Simulation summary

DFT (PBE) run on Ti4NbAl2C3 (space group R3m) (remark: doubtful: it includes the strain energy of another functional's geometry) finished: E_form = -0.78 eV/atom